DFT results

At the rev-vdW-DF2 level, an ordered monolayer of the thiol C12H10S (R-SH → RS* + ½ H2, R = biphenyl-4-yl) on clean nickel (111) surface (packing density 4.81 molecules/nm², 2 per supercell) (remark: not checked against measurements; uncertain by about 0.2 μB) shows a FM slab spin moment difference, coated minus uncoated of -0.4 μB per molecule.